Calculated properties

1. Bi substituting for Al at the Σ5 (210)[001] symmetric tilt grain boundary in fcc Al, one Bi atom per 0.18 nm² of boundary, pulled along its normal at 0 K with the lateral lattice held, 32-site bicrystal 4.0 Å across at its narrowest with boundaries 15 Å apart, strain counted from the clean bicrystal's length: r²SCAN distance between the Al-Al neighbours that the load stretches most (at 0% strain) 2.78 Å, largest void radius r<sub>void</sub> to the nearest atomic center at ε = 0% 2.5 Å, largest void radius r<sub>void</sub> to the nearest atomic center at ε = 15% 2.8 Å, largest lateral slip between neighbouring atoms (at 15% strain) 3.6 Å